| Formula | Symmetry | Case | Functional | Remark | Work function Φ [eV] |
|---|---|---|---|---|---|
| monoclinic SnAuPd₄ | C2/m | (100) face, 4.2 Å thick film | r²SCAN+SOC | - | 4.53 |
| monoclinic VNb₂Ta₃C₆ | C2/m | (010) face, 9.3 Å thick film | BEEF-vdW | - | 4.03 |
| tetragonal RuTi₃ | P4/mmm | (110) face, 8.6 Å thick film | hybrid DFT (HSE06) | - | 4.09 |
| Rb2NbCl6 | Fm-3m | (111) surface, 23.0 Å film | DFT (r2SCAN) | - | 3.96 |
| tetragonal NiPdPtMo | P4mm | (110) face, 3.8 Å thick film | hybrid DFT (HSE06) | - | 4.76 |
| orthorhombic FeAl (iron monoaluminide) | Imma | (001) face, 12.2 Å thick film | DFT-PBEsol | - | 4.45 |
| tetragonal AuPt₂ | I4/mmm | (100) face, 5.6 Å thick film | DFT-PBEsol | - | 5.43 |
| tetragonal Cu₃Pt₄W | I4/mmm | (100) face, 9.7 Å thick film | hybrid DFT (HSE06) | - | 5.06 |
| SnTe2 | R-3m | sheet, 1 layer | r²SCAN+D3(BJ) | doubtful: this method may have relaxed the cell to another structure than the given one | 5.31 |
| ScTaGa | P4/nmm | (100) surface, 9.7 Å film | hybrid DFT (HSE06) | - | 3.62 |
| TaSe₂ (tantalum diselenide) | - | Nb_Ta defect in a sheet, 1 out of 12 | DFT-PBEsol | - | 5.44 |
| rhombohedral Bi₂InTe₄ | R3̄m | isolated sheet, 1 layer thick | DFT (LDA) | - | 4.93 |
| tetragonal Co₅Hf₄Y | P4/mmm | (110) face, 8.9 Å thick film | DFT (r2SCAN) | - | 3.95 |
| Mn₅Ge | - | (100) slab, thickness of about 7 Å, with substitution of the outermost Mn by Cu | DFT (r2SCAN) | doubtful | 4.56 |
| TaW2Mo8 | C2/m | (110) surface, 8.3 Å film | HSE12s | - | 4.11 |
| monoclinic BiRuO₄ | P2₁/c | (001) face, 11.0 Å thick film | BEEF-vdW | - | 5.24 |